## amorphous Hf39Al30Mg18Ti13 oxide
DFT-r2SCAN results
remark: a learned potential made the glass
static relative permittivity ε$_{r}$: 17.5